* orthorhombic Sr2CuO3 (Immm), (001) biaxial strain, ε∥ = +2.4%, ε⊥ = 0: SevenNet-0 (machine-learned potential) lowest zone-centre optic mode frequency (negative when imaginary) 98.59 cm^-1
* rhombohedral YScIn2N4 (R-3m), +0.8% uniaxial strain parallel to [0001]: PBEsol cell length a 3.322 angstrom, c lattice constant 31.76 angstrom, volumetric mass density 6.887 g/cm3, average nearest-neighbor distance 2.318 angstrom, shortest bond length from Sc to its first coordination sphere 2.272 angstrom, distance from scandium to the furthest atom in its first coordination sphere 2.272 angstrom
* monoclinic Y2SnTe4 (C2/m): MACE-MPA-0 (machine-learned potential) G_VRH 15.64 GPa, Hill-averaged Young's modulus 40.26 GPa, Poisson's ratio (Voigt–Reuss–Hill average) 0.287, longitudinal sound velocity vl (polycrystalline) 3.139 km/s, shear sound speed (polycrystalline) 1.717 km/s, θD^el 172.5 K
* trigonal GaAl5PAs5 (P3m1): DD-r2SCANH calculated band gap 2.31 eV
* orthorhombic Sc2Ni2Ge (Immm), (010) in-plane biaxial strain of +1%: LDA V/N 14.9 Å³ per atom
* rhombohedral Ba2NF (R-3m), (0001) in-plane biaxial strain of +0.8%: PBEsol strain energy Es 0.853 meV atom⁻¹, mean biaxial stress (tension positive) 0.763 GPa
* InAlPAs (R3m), at 2 GPa: optB86b-vdW V/N 23.8 Å³ per atom
* hexagonal In2TaAlB8 (P6/mmm): r2SCAN volumetric mass density 6.396 g/cm3, average nearest-neighbor distance 2.072 angstrom, cell length a 3.043 angstrom, c lattice constant 16.97 angstrom, In-site bond length averaged over the 12 nearest neighbours 3.059 angstrom
* ZnPbAs2 (I-42d), at 2 GPa: MACE-MPA-0 (machine-learned potential) (remark: without LO-TO splitting) top zone-centre optical mode 256 cm^-1
* orthorhombic CoPdNi4 (Cmmm), (001) in-plane biaxial strain of +0.75%: EAM (force field) V/N 11.7 Å³ per atom
* rhombohedral Cd2Hg3Se5 (R3m): PBEsol (remark: without LO-TO splitting) top zone-centre optical mode 187 cm^-1
* tetragonal TiV2N (P4/nmm): HSE06 lowest zone-centre optic mode frequency (negative when imaginary) 73.80 cm^-1
* tetragonal K3Mg2F7 (I4/mmm): r2SCAN lowest zone-centre optic mode frequency (negative when imaginary) 80.67 cm^-1, mean clamped-ion dielectric constant 1.987, polarization-averaged long-wavelength refractive index 1.409, signed birefringence (nε − nω) -0.002
* tetragonal VNi6Cd (P4/mmm): PET-OMat-S (machine-learned potential) G_VRH 76.96 GPa, Hill-averaged Young's modulus 201.3 GPa, elastic stiffness c11 244.5 GPa, elastic stiffness c12 145.9 GPa, elastic stiffness c13 138.2 GPa, elastic stiffness c33 238.9 GPa
* rhombohedral Cd6HgTe7 (R3m): PET-OMat-S (machine-learned potential) V/N 36.5 Å³ per atom
* rhombohedral RbInO2 (R-3m): GW (G₀W₀@PBEsol) calculated Eg (direct) 3.626 eV